DFT results

When beta-Sr$_2$GeN$_2$ (structure optimized with r2SCAN, axes chosen so that c > b > a) is calculated with r2SCAN + SOC (remark: its Fermi surface is small, so slight doping could change this greatly), the product of bulk resistivity and electron mean free path for current along a, with constant mean free path is 167 ×10⁻¹⁶ Ω m², the b-axis ρ₀λ figure of merit in the constant-mean-free-path approximation is 1570 ×10⁻¹⁶ Ω m², the ρ₀λ product along c (constant mean free path approximation) is 405 ×10⁻¹⁶ Ω m² and the ρ·λ (constant-MFP model, with ρ taken as 3/Tr σ) is 330 ×10⁻¹⁶ Ω m². We ran rev-vdW-DF2 on an adlayer of TaCp on Al-terminated Al3Ta(110) (1.4 nm² cell) (remark: lies above a mixture of thinner and denser layers in rev-vdW-DF2) and found that its work function for an areal density of 2.2 adsorbates per nm² is 3.69 eV, its adsorbate Bader charge, averaged over the adlayer, at 2.2 adsorbates/nm² is -0.31 e, its work function for an areal density of 3.6 adsorbates per nm² is 3.66 eV and its adsorbate Bader charge, averaged over the adlayer, at 3.6 adsorbates/nm² is -0.26 e.